Calculations on the (10-10) surface of CeNiZn (space group P-62m) (11.9 Å film) with GGA-PBEsol yield a mean nearest-neighbour (NN) spacing of 2.603 Å, a slab thickness d between the centres of the outermost atoms of 10.61 Å and a minimum nearest-neighbour distance of 2.477 Å.
Calculations on a (010)-oriented orthorhombic Sc3AlN4 surface (space group Pmmn, #59) (11.1 Å thick layer) with HSE yield a mean nearest-neighbour (NN) spacing of 2.142 Å, a slab thickness d between the centres of the outermost atoms of 8.902 Å and a minimum nearest-neighbour distance of 2.051 Å.
With r²SCAN, we obtain for a (100)-oriented orthorhombic TiPt4 surface (space group Imma, #74) (7.9 Å thick layer) a mean nearest-neighbour (NN) spacing of 2.590 Å, a slab thickness d between the centres of the outermost atoms of 6.483 Å and a minimum nearest-neighbour distance of 2.480 Å.
With GGA-PBEsol, we obtain for a (100) film of SrPdAl3 (thickness of about 13 Å, with substitution of the outermost Al by Ga) a mean nearest-neighbour (NN) spacing of 2.660 Å, a vertical height h between the lowest and highest atoms of 10.99 Å and a d_NN between a substituted site and the rest of the film of 2.506 Å.
With r²SCAN, we obtain for a (100)-oriented tetragonal TaGeSb surface (space group P4/nmm, #129) (7.4 Å thick layer) a mean nearest-neighbour (NN) spacing of 2.706 Å, a slab thickness d between the centres of the outermost atoms of 5.700 Å and a minimum nearest-neighbour distance of 2.576 Å.
Calculations on a (100)-oriented tetragonal Ta2NbGa2 surface (space group P4/mbm, #127) (10.3 Å thick layer) with r²SCAN yield a mean nearest-neighbour (NN) spacing of 2.596 Å, a slab thickness d between the centres of the outermost atoms of 9.052 Å and a minimum nearest-neighbour distance of 2.496 Å.
With r²SCAN, we obtain for a (11-20)-oriented trigonal RhPd2In6 surface (space group P-3m1, #164) (4.5 Å thick layer) a mean nearest-neighbour (NN) spacing of 2.697 Å, a slab thickness d between the centres of the outermost atoms of 2.404 Å and a minimum nearest-neighbour distance of 2.627 Å.
With r²SCAN, we obtain for a (11-20)-oriented rhombohedral RhPt3 surface (space group R-3m, #166) (8.2 Å thick layer) a mean nearest-neighbour (NN) spacing of 2.651 Å, a slab thickness d between the centres of the outermost atoms of 6.734 Å and a minimum nearest-neighbour distance of 2.561 Å.